DFT results

DFT-HSE06 predicts that the monoclinic Sn₂PdLa₈(001) surface (C2/m) (thickness t = 12.9 Å) has a computed band-gap energy of 0.00 eV.
DFT (LDA) gives monoclinic Mo₄S₃Te₅ (Cm) (remark: doubtful: it includes the strain energy of another functional's geometry) a heat of formation of -0.54 eV atom⁻¹.
HISS gives tetragonal WFeO₄Cl (P4/nmm) (remark: not the ground state; doubtful) an electron band mass of 1.40 m₀.
TASK predicts that a substitutional Re impurity at the Mg site (Re_Mg) in chalcopyrite MgSiP₂ (doped with 25% rhenium) (remark: doubtful) has a total spin magnetic moment of the cell of 1 Bohr magnetons and a maximum atom-resolved spin moment of 0.536 Bohr magnetons.